{"formula": "Hf2TaNbSe8 (hafnium tantalum niobium selenide)", "case": "2D sheet", "xc": "MS2", "remark": "doubtful: it includes the strain energy of another functional's geometry", "energy of mixing from HfTaSe4 and HfNbSe4 as such sheets [meV/atom]": -1.082}